Computed values

Within r2SCAN, Cu2HfSe3 [C2/m] is found to have an average volume per atom of 20.9 Å^3/atom. ordered GeSe0.875S0.125 [P-1, #2] was studied in AMSET without the carriers' screening of phonons (r²SCAN's bands fitted to HSE06's, with spin-orbit coupling), where its μp at 600 K from AMSET equals 15 cm² V⁻¹ s⁻¹, its (S²σ)_max for hole doping (AMSET, T = 600 K) equals 14.4 μW/(cm K²), its AMSET-predicted Seebeck coefficient α at nh = 10¹⁹ cm⁻³ and T = 600 K equals 431 μV/K, its p-type zT_max at 600 K for an assumed κ_lat equals 0.60, its AMSET hole mobility along the second-best axis at 600 K equals 13 cm² V⁻¹ s⁻¹ and its intrinsic hole–polar-phonon scattering rate at 600 K equals 106.3 per ps.